{"compound": "Cu5Mg4Sc", "space_group": "#123", "method": "DFT-r2SCAN", "E_f [eV/atom]": -0.10}